First-principles data

| Crystal | Case | Method | Remark | Log10 of the equilibrium fractional coverage by the intact molecule, ignoring reactions (250 °C) |
|---|---|---|---|---|
| amorphous Al2O3 with 7.2 OH per nm² | tricarbonyl(trimethylenemethane)ruthenium adsorbed on a full inhibitor layer of acetylacetone (enol) (bound by Hacac + OH* → C5H7O2* + H2O; 3.6 per nm²), less one molecule per cell,, 1.11 nm² cell, gas at 10 Pa | transition-state theory on ωB97M-V//r²SCAN+rVV10 | not checked against measurements; one patch of a glass that a learned potential made; the slab has a lower form; with estimated vibrations | -9.4 |